First-principles data

Q: What does DD-PBE0 on HSE06 geometries give for a complex of a substitutional N impurity at the O site and a substitutional N impurity at the O site (N$_{\mathrm{O}}$–N$_{\mathrm{O}}$) in hexagonal La$_{2}$O$_{3}$ (charge +2, spin 1, on the O site with 6 La at a mean 2.73 Å and the O site with 4 La at a mean 2.39 Å, about Cs symmetry, nucleus: N with 1 N at 1.26 Å and 3 La at 2.46 to 2.61 Å, part of the defect, 1.26 Å from the atom with the most spin)?
A: The isotropic ¹⁴N hfcc is 7.71 MHz, the ¹⁴N anisotropic hyperfine constant b (A∥ = a + 2b) is -10.5 MHz and the atomic spin population (Voronoi partitioning) is 0.806 electrons.

Q: What does RPBE at r²SCAN's lattice give for N on O's site next to a vacancy of Y in cubic Y2O3 (space group Ia-3) (charge +1, C1 symmetry, local vibrational mode: the highest of 3 found about its light atoms) (remark: its lab check passed, but had no case like this; the defect has a further local mode, which wasn't calculated)?
A: The harm. freq. is 1023 cm^-1.